r²SCAN+rVV10 run on AuInTe (P3m1) finished: mean Bader basin volume (Au) = 24.6 Å³, mean Bader basin volume (In) = 19.8 Å³, mean Bader basin volume (Te) = 29.8 Å³